At the PBEsol on r2SCAN geometries level, one impact of a neutral 25 eV C atom on bare (0001) surface of β-Si3N4 in a reconstructed form (incident along the normal, on a line that passes 1.78 Å from N 0.8 Å below the top and 0.46 Å from Si 1.9 Å below the top, slab at 0 K, at the moment of the greatest force on the projectile) (remark: not checked against measurements; one trajectory, not a mean) shows a potential energy change ΔE_pot from the resting slab and far-off projectile of 15.15 eV.

According to RPBE, Mo diffusion along the Σ3(111)[1-10] symmetric tilt GB in fcc Ir (remark: the same calculation in r2SCAN missed its lab check) has an Em of the substitutional Mo–Ir vacancy pair along [1-10] of 2.52 eV and an Em of the substitutional Mo–Ir vacancy pair along [11-2] of 2.52 eV.

At the B3LYP-D4/C-PCM level, the 1st intermediate of Ge-Si cleavage by aq. NH2O⁻ (Ge(OH)3-SiH3, cluster model for SiGe) (3 further explicit waters, etchant at 1 mol/L, associative path; at this point: adduct) shows a Ge-Si bond distance (bond to the leaving group) of 2.392 angstrom.

According to r2SCAN+rVV10//rev-vdW-DF2, SiCl3I on Si/Ti-terminated Ti5Si3(0001) (remark: the same calculation in rev-vdW-DF2 missed its lab check; run without spin, with rev-vdW-DF2's change with spin added; the program warned about an electronic state) has an adsorption energy (negative values indicate binding) of -2.59 eV and an E_f (vs. HCl(g), SiH4(g), HI(g), H2(g)) of -5.73 eV.

According to RPBE//rev-vdW-DF2, the reaction Ru(CH3CH(CH2)CH3)Cl3* + H* → RuCl3* + CH3CH(CH3)CH3* on Al/Ru-terminated RuAl(110) (remark: this method puts whole depositions too far uphill) has a reaction energy E_rxn, non-interacting separate adsorbates of 0.19 eV.

At the rev-vdW-DF2//r2SCAN+rVV10 level, the reaction O-AlH2(NEtMe2)* + NH3 → O-AlH(NH2)(NEtMe2)* + H2 (co-reactant's ligand exchange; following O-H* + AlH3(NEtMe2) → O-AlH2(NEtMe2)* + H2; the grafted Al is bonded to one O of the surface) on α-cristobalite SiO2(101) surface with 4.9 single silanol groups/nm² (1.63 nm² cell) (remark: not checked against measurements) shows a pre-reaction adsorption energy (negative = energetically favorable) of -0.72 eV, a reaction energy after byproduct desorption, relative to the separated reactants of -0.88 eV, an overall reaction energy at the most favourable site found (isolated reactants → isolated products) of -0.93 eV, a ΔE (separated reactants → adsorbed products, before desorption) of -0.95 eV and an energy change on desorption of the product molecule (adsorbed → gas) of 0.07 eV.

At the r2SCAN level, cleavage along a (10-10) plane doped with Se at N sites in AlN in P6_3mc (wurtzite structure, 1.62 Se per nm² or 1 per 4 primitive cells of the plane, neutral cell, cut between atomic planes 1.79 Å apart, with Al and N outermost on both sides) shows an unrelaxed W_sep at large separation of 4.965 J/m².

At the DD-PBE0 on HSE06 geometries level, the S_{O} defect in ordered Hf0.5Zr0.5O2 in Pc (polar orthorhombic phase, Hf and Zr in alternate (001) planes, charge -1, spin 1/2, on the O site with 1 Hf and 2 Zr at a mean 2.11 Å, about C1 symmetry, nucleus: Hf with 7 O at 2.03 to 2.27 Å, 3.42 Å from the atom with the most spin) shows an atomic spin population (Voronoi partitioning) of 0.010 electrons.

At the LAK on r2SCAN geometries level, an O atom (bonded to 1 In and 2 Ga; 3.23 Å from the defect) at interstitial H (charge -1; as a hydroxyl; nearest metals Ga at 2.3 Å, Ga at 2.3 Å, Zn at 2.8 Å, Zn at 3.0 Å and In at 3.0 Å) in amorphous phase of In-Ga-Zn-O with 1:2:1 cation stoichiometry (remark: such values missed their lab check; a learned potential made the glass; metals trap two of the electrons, and in HSE06 such forms are almost never as stable as charge +1; includes a lasting rearrangement of the glass) shows a nuclear quadrupole coupling constant C_Q of ¹⁷O of 4.20 MHz.

At the PBEsol level, perovskite SrTiO3 with 6 Sr replaced by Pb in a supercell of 8 formula units (one quasi-random cell, stress-free, space group P4mm, pseudocubic axes a ≤ b ≤ c) (remark: not checked against measurements; the cell is polar, so this may be a frozen ferroelectric's response; omits the quantum motion that keeps real SrTiO3 non-polar; includes local shifts around the defects) shows an ionic polarisation using formal charges of 48.8 μC cm⁻².

According to binary-encounter-Bethe (BEB) theory on G0W0 levels//ωB97X-D3(BJ), gaseous ZrCp(OH)3 (name: (cyclopentadienyl)trihydroxozirconium) (remark: not checked against measurements) has a maximum total electron ionization cross section σ_max of 22.8 Å² and a position of the maximum in the electron ionisation cross-section of 79 eV.

At the PBEsol on rescaled r2SCAN geometries level, the I_{i} defect in Mo in Im-3m (under 1 bar each of HI and H2, if no compound forms) (remark: not checked against measurements; the small cell strains the interstitial, raising its energy) shows a log10 of the iodine solubility (atoms per host atom) at 100 °C of -145.6, a log10 of the iodine solubility (atoms per host atom) at 400 °C of -82.8 and a log10 of the iodine solubility (atoms per host atom) at 800 °C of -53.6.

According to PBEsol on rescaled r2SCAN geometries, the Br_{i} defect in Al in Fm-3m (under 1 bar of Br2, if no compound forms) (remark: not checked against measurements; the small cell strains the interstitial, raising its energy) has a log10 of the bromine solubility (atoms per host atom) at 100 °C of -57.8, a log10 of the bromine solubility (atoms per host atom) at 400 °C of -34.1 and a log10 of the bromine solubility (atoms per host atom) at 800 °C of -23.0.

According to RPBE on r2SCAN geometries, Bi diffusion via vacancies in NiSi2 in Fm-3m (on Si's site, paired with a vacancy of Si) (remark: not checked against measurements; an upper bound; activation energies built on it missed their lab check) has a migration barrier in all three dimensions of 1.44 eV and an energy of the highest solute–vacancy exchange transition state above the lowest-energy solute–vacancy pair of 0.47 eV.

At the harmonic transition-state theory on optB88-vdW//rev-vdW-DF2 level, the decomposition of WOF4* to WOF3* + F* over silicon-terminated tetragonal WSi2(112) with preadsorbed iodine (5.6 atoms/nm²) (1.24 nm² cell) (remark: the same calculation in rev-vdW-DF2 missed its lab check on clean surfaces' barriers; the layer has a lower arrangement that the search missed; the surface itself rearranges; the layer rearranges into a higher form than its reference, and a lower one may exist; may include a further rebuilding of the surface; may be too fast, as any rise to the separated fragments isn't counted) shows a log₁₀ of the reaction probability per gas-surface collision at 300 °C, without blocking by the layer of -8.8.

At the transition-state theory on RPBE with r2SCAN+rVV10's prefactor level, a single W adatom on the Ta(110) surface alloy with 25 at.% Ir in the outermost layer (remark: not checked against measurements; the added element's arrangement is assumed; the prefactor is assumed, and may be tenfold off) shows a Γex per path for adatom exchange with a surface atom at 25 °C of 4.2e-07 s⁻¹, a Γex per path for adatom exchange with a surface atom at 100 °C of 0.0028 s⁻¹, a Γex per path for adatom exchange with a surface atom at 250 °C of 63 s⁻¹ and a Γex per path for adatom exchange with a surface atom at 400 °C of 16000 s⁻¹.

According to LDA + Landauer transport, cobalt at the (001) twist boundary (Σ5) of fcc copper (substituting for Cu, 1.56 solute atoms per nm²) (remark: the same calculation in r2SCAN missed its lab check on pure metals' clean boundaries; the functionals differ widely on the added resistance; what a magnetic solute adds depends strongly on the functional; may not be converged) has a solute contribution to the specific grain boundary resistance of 0.111 fΩ m², a RA product of 0.271 fΩ m², a mean electron reflection probability of 23.1 % and a Landauer conductance per unit area of 0.8540 ×10¹⁵ S/m².

According to DD-r2SCAN, Ga_{Mg}-Ga_{Mg} in MgO (in its lowest form at each charge) (remark: not checked against measurements) has a V_rel (q = 0) of 12.2 Å³, a lowest (most negative or least positive) strain derivative of the formation energy among defect orientations, (001) biaxial tension, q = 0 of -194 meV/%, a maximum dE_f/dε over defect orientations for biaxial tensile strain in the (001) plane, charge state 0 of -188 meV/%, a dE_f/dε for uniaxial stress ∥ [110] (ε > 0 in tension, q = 0, min. over orientations) of -113 meV/% and a highest slope of formation energy vs. tensile strain among defect orientations, uniaxial stress along [110], charge 0 of -63 meV/%.

According to HSE06 at r2SCAN's lattice, Si_{Ge}-Y_{Ge} in alpha-quartz GeO2 (charge -1, C1 symmetry, local vibrational mode: the 3rd highest of 7, in a phonon gap) (remark: its lab check passed, but had no case like this; the structure may be metastable in r2SCAN) has a harmonic wavenumber of 668 cm⁻¹.

At the HSE06 level, In on Si's site with added H near the interface of pseudomorphic Si0.75Ge0.25 on Si(001) (3.4 Å into the Si from interface 1) (remark: one site in one model; the passivant doesn't stay bonded at the defect) shows a total spin magnetisation in charge state -1 of 1 μB and a largest atomic Hirshfeld spin population, on H, charge state -1 of 0.17 μB.

At the r2SCAN+rVV10//rev-vdW-DF2 level, the reaction Ni(CH3C(O)CHC(CH2)O)(acac)* → Ni(acac)* + CH3C(O)CHC(CH2)O* on Ni/Si-terminated NiSi(010) (axes b < a < c) (acac: acetylacetonate) (remark: this method puts whole depositions too far uphill) shows a reaction energy E_rxn, non-interacting separate adsorbates of -1.21 eV.

At the RPBE ΔSCF on r2SCAN+rVV10 geometries level, a surface Co atom (bonded to H and 9 Co; level with the adsorbate-free surface's top heavy atom; one of 2 alike) beside the adsorbed product of the step NH3 → NH2* + H* (NH3 dissociates at a bond to H) on adsorbate-free Co(0001) (coverage 1.19 per nm²) (remark: the product may have lower forms; about the mean of a spin-split line) shows a Co 2p3/2 BE shift from the substrate signal of -0.14 eV.

At the G0W0@ωB97X-D3(BJ)//ωB97X-D3(BJ) level, gaseous Ti(MeCp)F3 (name: trifluoro(methylcyclopentadienyl)titanium) (remark: not checked against measurements) shows an ionization energy of occupied level 19, counted from the highest, degenerate levels grouped of 22.2 eV, an ionization energy of occupied level 20, counted from the highest, degenerate levels grouped of 23.4 eV, an ionization energy of occupied level 21, counted from the highest, degenerate levels grouped of 24.7 eV, an ionization energy of occupied level 22, counted from the highest, degenerate levels grouped of 28.0 eV and an ionization energy of occupied level 23, counted from the highest, degenerate levels grouped of 35.0 eV.

At the LDA level, wurtzite-structure GaN containing 25 at.% strontium and 25 at.% silicon relative to total cations (stress-free, one quasi-random Ga24Sr12Si12N48 cell) (remark: the same calculation in r2SCAN+rVV10 missed its lab check) shows an ε∞ perpendicular to c of 6.01 and an ε∞,∥ of 6.04.